Computed values

Compound	System	Functional	Remark	Distance from Bi to its nearest neighbor [Å]
interstitial Bi in amorphous SiO2	charge state 0, averaged over the lowest-energy site in each cell	r²SCAN	this method missed its lab check; a learned potential made the glass	3.42
an extra Bi atom in amorphous Al2O3	charge +3, mean over cells' lowest sites	r²SCAN	this method missed its lab check; a learned potential made the glass	2.18